crystal, system, functional, remark, result
clean anatase TiO2(101) surface, "ordered monolayer of the sulfonic acid C18H38O3S (R-SO3H → RSO3* + H*, R = octadecyl, H* on a surface anion)", optB88-vdW on rev-vdW-DF2 geometries, "not checked against measurements; a small difference, which magnifies errors", "ΔE per added molecule (2.58 → 3.45 molecules/nm², ΔE < 0 favorable) -3.6 eV; ΔE per added molecule (3.45 → 5.17 molecules/nm², ΔE < 0 favorable) -3.2 eV"
bare Cu(111) surface, "ordered monolayer of the carboxylic acid C12H25NO2 (R-COOH → RCOO* + ½ H2, R = 11-aminoundecyl)", rev-vdW-DF2, "not checked against measurements; a small difference, which magnifies errors", "ΔE per added molecule (3.64 → 4.55 molecules/nm², ΔE < 0 favorable) -1.8 eV; ΔE per added molecule (4.55 → 5.21 molecules/nm², ΔE < 0 favorable) -0.9 eV"
"Al2O3(0001) (α phase, clean surface)", "ordered monolayer of the carboxylic acid C11H5F17O2 (R-COOH → RCOO* + H*, R = 1H,1H,2H,2H-perfluorodecyl, H* on a surface anion)", r2SCAN+rVV10 on rev-vdW-DF2 geometries, "not checked against measurements; a small difference, which magnifies errors; at one density or more, includes a rearrangement of the surface", "ΔE per added molecule (2.56 → 3.41 molecules/nm², ΔE < 0 favorable) -3.6 eV"
clean monoclinic HfO2(-111), "ordered monolayer of the carboxylic acid C12H24O3 (R-COOH → RCOO* + H*, R = 11-hydroxyundecyl, H* on a surface anion)", r2SCAN+rVV10 on rev-vdW-DF2 geometries, "not checked against measurements; a small difference, which magnifies errors", "ΔE per added molecule (2.29 → 4.58 molecules/nm², ΔE < 0 favorable) -2.9 eV"
bare Ru(0001) surface, "ordered monolayer of the amine C12H27N (R-NH2 → RNH2*, R = dodecyl)", optB88-vdW on rev-vdW-DF2 geometries, "not checked against measurements; a small difference, which magnifies errors", "ΔE per added molecule (3.97 → 4.54 molecules/nm², ΔE < 0 favorable) -1.8 eV; ΔE per added molecule (4.54 → 5.29 molecules/nm², ΔE < 0 favorable) -1.8 eV"
clean Mo(110) surface, "inhibitor layer of benzoic acid (bound by PhCOOH → C7H5O2* + ½ H2), in-plane cell area 1.54 nm²", rev-vdW-DF2//r2SCAN+rVV10, r2SCAN+rVV10 missed its lab check on layers' densities and losses, reaction energy per molecule for raising the grafting density from 0 to 0.7 nm⁻² -4.42 eV; reaction energy per molecule for raising the grafting density from 0.7 to 1.3 nm⁻² -4.15 eV; reaction energy per molecule for raising the grafting density from 1.3 to 2 nm⁻² -4.32 eV; reaction energy per molecule for raising the grafting density from 2 to 2.6 nm⁻² -1.59 eV
"amorphous SiO2 with a methylated surface, used as a model of SiOCH, having 2.8 Si-CH3 and 1.4 OH per square nanometer", "inhibitor layer of benzoic acid (bound by PhCOOH + OH* → C7H5O2* + H2O), in-plane cell area 1.45 nm²", rev-vdW-DF2//r2SCAN+rVV10, r2SCAN+rVV10 missed its lab check on layers' densities and losses; another form might fill its gaps; one patch of a glass that a learned potential made; the slab may have a lower form; this layer may not form, reaction energy per molecule for raising the grafting density from 0 to 0.7 nm⁻² -0.04 eV; reaction energy per molecule for raising the grafting density from 0.7 to 1.4 nm⁻² 0.96 eV
bare TiN(100), "inhibitor layer of 1,3-dimethylimidazol-2-ylidene (bound by IMe → C5H7N2* + ½ H2), 1.78 nm² cell", rev-vdW-DF2//r2SCAN+rVV10, r2SCAN+rVV10 missed its lab check on layers' densities and losses, reaction energy per molecule for raising the grafting density from 3.4 to 3.9 nm⁻² 0.26 eV
bare Cu2O(111) surface, "ordered monolayer of the carboxylic acid C9H18O2 (R-COOH → RCOO* + H*, R = octyl, H* on a surface anion)", r2SCAN+rVV10 on rev-vdW-DF2 geometries, "not checked against measurements; a non-stoichiometric surface may be more stable; a small difference, which magnifies errors; at one density or more, not every molecule is bonded to the surface; at one density or more, protons moved, so the layer isn't quite the equation's product; at one density or more, includes a rearrangement of the surface", "ΔE per added molecule (3.23 → 4.84 molecules/nm², ΔE < 0 favorable) -1.7 eV"
"Si(100)-(2×1), with one H on each dimer atom", "inhibitor layer of butylphosphonic acid (bound by BuPO3H2 + H* → PC4H10O3* + H2), 1.18 nm² cell", rev-vdW-DF2//r2SCAN+rVV10, r2SCAN+rVV10 missed its lab check on layers' densities and losses; this layer may not form, reaction energy per molecule for raising the grafting density from 0 to 0.8 nm⁻² -1.15 eV; reaction energy per molecule for raising the grafting density from 0.8 to 1.7 nm⁻² -1.60 eV; reaction energy per molecule for raising the grafting density from 1.7 to 2.5 nm⁻² -1.66 eV; reaction energy per molecule for raising the grafting density from 2.5 to 3.4 nm⁻² -1.48 eV; reaction energy per molecule for raising the grafting density from 3.4 to 4.2 nm⁻² -1.73 eV; reaction energy per molecule for raising the grafting density from 4.2 to 5.1 nm⁻² -0.93 eV
bare W(110), "inhibitor layer of (dimethylamino)trimethylsilane (bound by SiMe3(NMe2) → SiC5H14N* + ½ H2), 1.48 nm² cell", RPBE//r2SCAN+rVV10, r2SCAN+rVV10 missed its lab check on layers' densities and losses, reaction energy per molecule for raising the grafting density from 0 to 0.7 nm⁻² 0.36 eV; reaction energy per molecule for raising the grafting density from 0.7 to 1.3 nm⁻² 0.77 eV; reaction energy per molecule for raising the grafting density from 1.3 to 2 nm⁻² 1.01 eV
"hydroxylated monoclinic ZrO2(-111), with 4.5 bridging OH per nm²", "inhibitor layer of acetic acid (bound by AcOH + OH* → C2H3O2* + H2O), 1.33 nm² cell", HSE06-D3(BJ)//r2SCAN+rVV10, r2SCAN+rVV10 missed its lab check on layers' densities and losses, reaction energy per molecule for raising the grafting density from 0 to 0.8 nm⁻² -1.19 eV; reaction energy per molecule for raising the grafting density from 0.8 to 1.5 nm⁻² -1.22 eV; reaction energy per molecule for raising the grafting density from 1.5 to 2.3 nm⁻² -1.24 eV; reaction energy per molecule for raising the grafting density from 2.3 to 3 nm⁻² -0.47 eV; reaction energy per molecule for raising the grafting density from 3 to 3.8 nm⁻² -0.80 eV; reaction energy per molecule for raising the grafting density from 3.8 to 4.5 nm⁻² -0.20 eV